crystal, space group, functional, remark, HfIrCoAl–HfIrCoIn mixing energy (F-43m endmembers as reference) [meV/atom]
orthorhombic InAl2Co3Ir3Hf3, #44, vdW-DF2, doubtful: it includes the strain energy of another functional's geometry, 3.641